1. Sn2Ni2La (#11): PBE net magnetic moment μ 0.00 Bohr magnetons per atom